Simulation summary

Task: estimate the HSE06 on r2SCAN geometries result for an O atom (bonded to 3 In and 1 Ga; 3.92 Å from the defect) at an O vacancy holding one H (charge +1; as H on metal; the missing O was bonded to 2 Ga and 1 Zn; nearest metals Ga at 1.8 Å, Zn at 2.0 Å, Ga at 2.8 Å, In at 2.9 Å and In at 3.4 Å) in amorphous InGaZnO4 (remark: such values missed their lab check; a learned potential made the glass; includes a lasting rearrangement of the glass).
Answer: quadrupole coupling C_Q of ¹⁷O -2.40 MHz